Simulation summary

Au2 Li4 Pb1 Sn1 in P-4m2, #115 was studied in r2SCAN meta-GGA, where its shortest Au–Sn bond length equals 2.78 angstrom, its shortest Li–Au bond length equals 2.78 angstrom, its NN Li–Li separation equals 2.81 angstrom and its shortest Li–Pb bond length equals 2.87 angstrom.
Within r2SCAN meta-GGA, Ca2CeS4 in Pbam is found to have a V/N of 25 Å³ per atom.
Within r2SCAN shifted to the HSE06 gap, Br2 Cd1 O2 Pb1 Sr1 in Cm, #8 is found to have an index of refraction at 589 nm along a principal axis tilted 43° from a of 2.08, an index of refraction at 589 nm for light polarized 11° from the c-axis of 2.13 and a refractive index along the b axis at 589 nm of 2.13.
PuPt5 in F-43m was studied in r2SCAN meta-GGA, where its interband part of Im ε(ω) at a photon energy of 0.5 eV equals 110, its interband part of Im ε(ω) at a photon energy of 0.75 eV equals 73, its interband part of Im ε(ω) at a photon energy of 1 eV equals 59, its interband part of Im ε(ω) at a photon energy of 1.25 eV equals 41, its interband part of Im ε(ω) at a photon energy of 1.5 eV equals 33 and its interband part of Im ε(ω) at a photon energy of 2 eV equals 24.
CaAgSF in P4/nmm was studied in HSE06 hybrid DFT, where its calculated energy band gap equals 2.3 eV.
Ca2 Pt3 Si1 in P6$_{3}$/mmc, #194 was studied in r2SCAN meta-GGA, where its modulus of rigidity (G) equals 62.3 GPa, its Young's modulus equals 162 GPa, its ν equals 0.30, its mass density equals 10.7 g/cm^3, its B equals 135 GPa and its universal anisotropy equals 0.87.
Mn1 Ti2 Zr1 in Immm, #71 was studied in r2SCAN meta-GGA, where its mean net atomic charge of Zr from Bader analysis equals 0.82 e, its mean net atomic charge of Ti from Bader analysis equals 0.56 e and its mean net atomic charge of Mn from Bader analysis equals -1.94 e.
BaRh2In9 in P6/mmm was studied in r2SCAN meta-GGA, where its real part of the dielectric function at 633 nm equals -7.4 and its imaginary part of the dielectric function at 633 nm equals 29.
Within r2SCAN+U, Ba3CaFe2O9 in P63/mmc is found to have a formation enthalpy of -2.4 eV per atom.
Within r2SCAN+SOC, Sb1 Ti1 V1 in Pmmn, #59 is found to have a magneto-crystalline anisotropy energy density K$_{MCA}$ of 0.23 MJ/m³ and a MAE of 0.079 meV per magnetic atom.
Al1 Ge2 Ru3 Sc3 in P-62m, #189 was studied in r2SCAN meta-GGA, where its per-atom electron population of the occupied Sc(3d) states equals 1.9, its Sc 3d-band center vs. E$_{F}$ (occupied states) equals -1.95 eV, its per-atom electron population of the occupied Ru(4d) states equals 7.5, its Ru 4d-band center vs. E$_{F}$ (occupied states) equals -1.98 eV, its per-atom electron population of the occupied Al(3p) states equals 2.2 and its Al 3p-band center vs. E$_{F}$ (occupied states) equals -2.71 eV.
Dy5 Ir4 Si10 in P4/mbm, #127 was studied in r2SCAN meta-GGA, where its mean net atomic charge of Dy from Bader analysis equals 1.60 e, its mean net atomic charge of Ir from Bader analysis equals -2.04 e and its mean net atomic charge of Si from Bader analysis equals 0.02 e.
Within r2SCAN+rVV10 shifted to the HSE06 gap, RbNaHfS3 in C2/c is found to have an index of refraction at 589 nm along a principal axis tilted 22° from a of 2.11, a refractive index along the b axis at 589 nm of 2.24 and an index of refraction at 589 nm for light polarized 11° from the c-axis of 2.31.
Bi2 O6 W1 in Aea2, #41 was studied in r2SCAN meta-GGA, where its ∂E$_{g}$/∂p equals -90.7 meV/GPa, its calculated bandgap volume deformation potential α$_{V}$ equals 6.25 eV, its calculated direct-gap volume deformation potential a$_{V}$ equals 6.25 eV and its B equals 68.9 GPa.
Cu2 La3 S6 in I4/mmm, #139 was studied in r2SCAN meta-GGA, where its CIELAB lightness L* equals 57, its a* equals -1, its b* coordinate in CIELAB colour space equals -6 and its chroma C* equals 7.
Within HSE06 hybrid DFT, Cu1 O8 P2 Ra2 in C2/m, #12 is found to have a calculated energy band gap of 4.2 eV.